First-principles data

HfO2 (Pca21), N on O's site next to N on O's site by HSE06 (remark: N_O–N_O(+4) may not be converged) -> μ<sub>spin</sub>(q = +4) 0 μB